DFT (PBEsol) gives Cl substituting for O (4-fold site) in CaSc2MoO6 in R3 (1 in 24) a net μ_spin per cell of 9 μB and a highest spin magnetic moment among all atomic sites of 1.482 μB. optB88-vdW gives the (11-20) surface of La2Pt3NiIn2 in P3m1 (9.1 Å film) a computed bandgap of 0.00 eV. DFT (r2SCAN) predicts that a Si_Mn× center (next to 11 Mn and 1 Si) in Mn8Si in I4/mmm, #139 (Mn-rich limit, 27-atom supercell) (remark: doubtful: the cells may be in different spin or electronic states, so their differences needn't come from the stated change) has a formation energy E_f of -10.38 eV. hybrid DFT (HSE06) predicts that the (0001) surface plane of IrAl3 in P6_3/mmc, #194 (11.6 Å thick film) has a density of electronic states g(E) within roughly 0.2 eV on either side of the Fermi level of 0.421 states/eV per atom. DFT-LDA gives the (110) surface of Sr4Mg3Ag in P4/mmm (11.4 Å film) (remark: doubtful) a density of electronic states g(E) within roughly 0.2 eV on either side of the Fermi level of 0.831 states/eV per atom. DFT (PBEsol) gives the (11-20) surface plane of Hf3TiAs4 in P3m1, #156 (7.4 Å thick film) an electron work function of 4.23 eV. hybrid DFT (HSE06) gives a neutral Nb vacancy (site 3 of 4) in ZrTaNb4N6 in P3m1 (48-atom cell) a density of electronic states g(E) within roughly 0.4 eV on either side of the Fermi level of 0.206 states/eV per atom. DFT (PBEsol) gives the (110) surface plane of orthorhombic IrSi (5.6 Å thick film) an E_surf of 2.39 J/m². hybrid DFT (HSE06) gives the (001) surface plane of LaRhSi2 in Cmcm, #63 (4.2 Å thick film) an electron work function of 3.88 eV. DFT (r2SCAN) gives a B_i× center in Hf6PtIn2 in P-62m, #189 (27-atom host supercell) a density of electronic states g(E) within roughly 0.4 eV on either side of the Fermi level of 0.741 states/eV per atom. DFT (r2SCAN) gives the (110) surface plane of HgZnO2 in I-42d, #122 (7.0 Å thick film) an electron affinity χ of 4.70 eV. r2SCAN+SOC gives a v_Te× center in a sheet of Sn2S3Te (36-atom cell, μi = μi(pure element)) (remark: doubtful: it includes the strain energy of another functional's geometry) a formation energy E_f of 1.45 eV. hybrid DFT (HSE06) predicts that the (010) surface of InAl2N3 in Cc (14.6 Å film) has an ionization potential of 5.83 eV. DFT (r2SCAN) gives a v_K× center in KLaSiSe4 in P2_1, #4 (28-atom cell, μi = μi(pure element)) a formation energy E_f of 3.96 eV. optPBE-vdW gives the (100) surface plane of Pd2Ge3 in Pnma, #62 (8.4 Å thick film) (remark: doubtful: it includes the strain energy of another functional's geometry) an E_surf of 1.33 J/m². hybrid DFT (HSE06) gives a v_Sn× center (site 2 of 3) in Sn3Ge5 in Pmm2, #25 (Sn-rich limit, 32-atom supercell) (remark: doubtful: it includes the strain energy of another functional's geometry) a formation energy E_f of 1.95 eV. r2SCAN+rVV10 predicts that ZrTaNbMoS8 in Pmm2, #25 has a magnetic moment of 0.08 μB/atom. DFT (PBEsol) predicts that a v_In× center in InAl5N6 in P3m1, #156 (48-atom host supercell) (remark: doubtful: the moment doesn't fit the electron count, so bands are partly filled on this k-mesh) has a net μ_spin per cell of 1.998 μB and a highest spin magnetic moment among all atomic sites of 0.358 μB. hybrid DFT (HSE06) predicts that the (11-20) surface plane of YMnC2 in P6_3/mmc, #194 (8.4 Å thick film) has a magnetic moment of 0.72 μB/atom. DFT (r2SCAN) predicts that Cl substituting for O (site 6 of 6) in BaV3O8 in P21/m (6.25% Cl) (remark: doubtful) has a computed largest energy gap near the Fermi level of 1.304 eV. MS-PBEl gives the (100) surface plane of VPt2Pd6 in Fmmm, #69 (7.7 Å thick film) an electron work function of 4.82 eV. PET-MAD-S 1.6+D3(BJ) (machine-learned potential) gives a neutral Se vacancy (site 1 of 5) in Hf4TiSe10 in P-3m1 (45-atom cell, from the pure elements) a formation energy E_f of 3.79 eV. rVV10 gives Zr4Se3Te5 in Pm, #6 a compression modulus of 30 GPa. DFT (PBEsol) predicts that NbMo2N3 in P6322 (remark: doubtful) has a mixing energy relative to MoN and NbN in the P63/mmc structure of -10.09 meV atom⁻¹.